| crystal | space group | theory | shear modulus [GPa] | Young's modulus [GPa] |
|---|---|---|---|---|
| Mo₃O₈Cl₂ | #1 | r2SCAN+rVV10 | 27 | 63 |
| CaGdTi₃N₅ | #160 | r2SCAN | 154 | 373 |
| NiZrCl₆ | #148 | r2SCAN+U | 24.2 | 57.1 |
| VO(OH) | #33 | r2SCAN+rVV10 | 100 | 249 |